{"compound": "F6 Fe1 Mg1", "space_group": "P42nm, #102", "system": "bands: r2scan, kelvin: 600", "method": "r2SCAN+DMFT on the frontier bands at 600 K", "instantaneous on-site magnetic moment along a single axis from dynamical mean-field theory applied to the frontier bands [Bohr magnetons]": 3.99}
{"compound": "O4 Tc1 Y2", "space_group": "Cmce, #64", "system": "bands: r2scan, kelvin: 600", "method": "r2SCAN+DMFT on the frontier bands at 600 K", "instantaneous on-site magnetic moment along a single axis from dynamical mean-field theory applied to the frontier bands [Bohr magnetons]": 2.92}
{"compound": "Cu1 F5 Sr1", "space_group": "C2/c, #15", "system": "bands: r2scan, kelvin: 600", "method": "r2SCAN+DMFT on the frontier bands at 600 K", "instantaneous on-site magnetic moment along a single axis from dynamical mean-field theory applied to the frontier bands [Bohr magnetons]": 1.99}
{"compound": "rock-salt CoO", "space_group": "Fm-3m", "system": "kelvin: 600", "method": "PBEsol+DMFT on the frontier bands at 600 K", "instantaneous on-site magnetic moment along a single axis from dynamical mean-field theory applied to the frontier bands [Bohr magnetons]": 2.98}
{"compound": "Rb2CuBeCl6", "space_group": "P21/m", "system": "bands: r2scan, kelvin: 600", "method": "r2SCAN+DMFT on the frontier bands at 600 K", "instantaneous on-site magnetic moment along a single axis from dynamical mean-field theory applied to the frontier bands [Bohr magnetons]": 1}